KBiSn2O6 (space group Amm2) by SevenNet-l3i5 (machine-learned potential) → cell volume per atom 14.1 Å^3/atom